{"compound": "out-diffusion of oxygen at the (100) face of tungsten", "system": "1.2 O atoms/nm², from its most stable site 2.15 to 4.3 Å deep to that up to 2.15 Å deep", "method": "rev-vdW-DF2 + harmonic transition-state theory", "remark": "this method missed its lab check", "common logarithm of the first-order rate constant (s⁻¹) at 200 °C": 11.8, "common logarithm of the first-order rate constant (s⁻¹) at 300 °C": 12.0, "common logarithm of the first-order rate constant (s⁻¹) at 400 °C": 12.2}
{"compound": "out-diffusion of sulfur at the (110) face of niobium", "system": "1.6 S atoms/nm², from its most stable site up to 2.15 Å deep to that on the surface", "method": "BEEF-vdW + harmonic transition-state theory on rescaled rev-vdW-DF2 geometries and vibrations", "remark": "not checked against measurements; a host atom moved far off its site", "common logarithm of the first-order rate constant (s⁻¹) at 200 °C": 10.7, "common logarithm of the first-order rate constant (s⁻¹) at 300 °C": 11.1, "common logarithm of the first-order rate constant (s⁻¹) at 400 °C": 11.4}
{"compound": "inward diffusion of C at the Si/Ti-terminated C54-TiSi2(131) surface", "system": "axes a < b < c, 1.4 C atoms/nm², from its most stable site on the surface to that up to 2.15 Å deep", "method": "RPBE + harmonic transition-state theory on rescaled rev-vdW-DF2 geometries and vibrations", "remark": "not checked against measurements; the highest saddle may be that of a move along the surface; rough, as the saddle is mainly a motion of other atoms; the saddle leads to a state with a displaced host atom", "common logarithm of the first-order rate constant (s⁻¹) at 200 °C": 6.2, "common logarithm of the first-order rate constant (s⁻¹) at 300 °C": 7.4, "common logarithm of the first-order rate constant (s⁻¹) at 400 °C": 8.2}
{"compound": "amorphous ZrSiO4", "system": "reaction Si-O + NH3 → Si-NH2 + H-O of one molecule with one Si-O bond, at one 1.64 Å bond picked for a low transition state, with the attacked Si bonded to 4 O, and the leaving O to 1 Si and 2 Zr at angles of 100° and 137° to the bond", "method": "transition-state theory on r2SCAN+rVV10", "remark": "not checked against measurements; a learned potential made the glass; other bonds change too; may be several orders of magnitude too high; the search is unsure in glasses with a metal; includes the molecule's move from another atom, where it may react more easily; no tunnelling or back reaction", "log₁₀ k (k in s⁻¹, from the reactant complex, 25 °C)": -5.8}